Calculated properties

When monoclinic tungsten diarsenide (WAs₂) in C2/m is calculated with r2SCAN with spin-orbit coupling, the E_inv (r2SCAN, negative for inverted bands) is 0.20 eV.
We ran DFT-r2SCAN on triclinic B₂F₂O₇P₂ in P1 and found that its atomic volume is 12 Å³ per atom.
When orthorhombic In₅Sr₃ in Cmcm is calculated with DFT-r2SCAN, the crystal density is 5.54 g/cm^3, the formation energy ΔEcp relative to the most competing phases is 3 meV per atom, the cohesive energy (E_coh) is 2.78 eV/atom and the DOS at EF is 0.28 per eV per atom.
When cubic perovskite sodium metatantalate is calculated with r2SCAN+rVV10, the frequency of the lowest-lying optical mode is -67 cm-1 and the frequency of the highest optical mode at the Γ point (LO–TO splitting included) is 885 cm-1.